Simulation summary

compound, space group, observed, method, remark, ΔHf [eV per atom]
Cu₄ZnHgGe₂S₂Se₆, Cm, -, r2SCAN meta-GGA, -, -0.39
W₂ReMoSn₂, Cmcm, -, HSE06 hybrid DFT, doubtful: it includes the strain energy of another functional's geometry, 0.05
Mg₂ZnSi, Amm2, -, HSE06 hybrid DFT, doubtful: it includes the strain energy of another functional's geometry, -0.04
CaZn2Si2, I4/mmm, -, r2SCAN meta-GGA, -, -0.33
Ti₂Nb₂GaC₃, P6₃/mmc, -, DFT (PBEsol), -, -0.77
V₂PtNi₈, C2/m, -, DFT (PBEsol), -, -0.22
Au3Cu, Pmmm, "Au3Cu (phase not stated): formation enthalpy -16.1 kJ/mol, or -0.0417 eV/atom (298 K)", PET-MAD-S 1.6 (machine-learned potential), -, -0.03
Pd3Te4, C2/m, -, HSE06 hybrid DFT, -, -0.44